{"formula": "CoNiSi4", "sg": "P4/mmm, #123", "case": "neutral Si-on-Ni antisite defect (Si_Ni), 24-atom simulation cell", "xc": "PBE", "near-Fermi-level density of states (DOS, window half-width ≈ 0.4 eV) [states/eV per atom]": 0.247}
{"formula": "CrNbC2", "sg": "R-3m", "xc": "PBE", "near-Fermi-level density of states (DOS, window half-width ≈ 0.4 eV) [states/eV per atom]": 0.567, "spin polarization near the Fermi level [%]": 32.60, "maximum atom-resolved spin moment [μB]": 1.842}
{"formula": "Ta2F", "sg": "Fmmm", "case": "C substituting for F, 1 in 12", "xc": "r2SCAN", "near-Fermi-level density of states (DOS, window half-width ≈ 0.4 eV) [states/eV per atom]": 0.638}
{"formula": "Sn3S2Se4", "sg": "P3m1, #156", "case": "Sn-site Hf (Hf_Sn) (site 3 of 3), 1/12 substitution", "xc": "PBE", "remark": "doubtful: it includes the strain energy of another functional's geometry", "substitutional energy [eV]": -2.82}
{"formula": "CdZn3S4", "sg": "Amm2, #38", "xc": "PBEsol", "V/N [Å^3/atom]": 21.6}
{"formula": "SnGe3Si2N8", "sg": "R3m", "case": "neutral N vacancy (next to 3 Ge and 1 Sn), 28-atom cell, from the pure elements", "xc": "r2SCAN", "E_form [eV]": 2.13}
{"formula": "ZrN", "sg": "P63/mmc", "case": "neutral Zr vacancy, 36-atom cell", "xc": "PBE", "near-Fermi-level density of states (DOS, window half-width ≈ 0.4 eV) [states/eV per atom]": 0.269}
{"formula": "monoclinic GaAlO3", "sg": "C2/m", "case": "(100) surface, 17.5 Å film", "xc": "PBE", "ionization potential (IP) [eV]": 6.77}